First-principles data

We ran DFT (r2SCAN) on I trapped at a vacancy of Al in RhAl in Pm-3m (remark: not checked against measurements; the small cell strains the interstitial, raising its energy) and found that its log₁₀ c$_{v}$ for 50% I trapping at 100 °C (c$_{v}$ in vacancies per host atom) is -99.8, its log₁₀ c$_{v}$ for 50% I trapping at 400 °C (c$_{v}$ in vacancies per host atom) is -55.3 and its log₁₀ c$_{v}$ for 50% I trapping at 800 °C (c$_{v}$ in vacancies per host atom) is -34.6.